Calculated properties

crystal, case, functional, remark, Bader charge of the attacked P [e], Bader charge of the double bond's O [e], Bader charge of the molecule's attacking H [e], Bader charge of the transferred H [e]
phosphosilicate glass (PSG) with P:Si = 1:8 (Si32P4O74 model), "reaction P=O + H2 → P(H)-OH of one molecule with one P=O bond, at one 1.45 Å bond picked as typical, with the attacked P bonded to O at 1.45, O at 1.57, O at 1.58 and O at 1.58 Å, and the double bond's O to 1 P, at the transition state", r2SCAN+rVV10, the glass is a bond-switching model, 3.66, -1.38, -0.43, 0.44